Crystal & Space group & Method & Total magnetic moment per atom [μ_B/atom] \\
\hline
2H-VSe2 & P63/mmc & r2SCAN+rVV10 & 0.00 \\
hafnium oxide & Pbcn, No. 60 & r2SCAN meta-GGA & 0.00 \\
Mn$_{3}$Nb$_{8}$O$_{16}$ & Cm, No. 8 & r2SCAN meta-GGA & 0.00 \\
Pd$_{6}$Sn$_{5}$ & C2/c, No. 15 & r2SCAN meta-GGA & 0.00 \\